Computed values

Calculations on Cs2Li3In3O7 in P31m with DFT (r2SCAN) yield a ΔH_f of -1.74 eV/atom.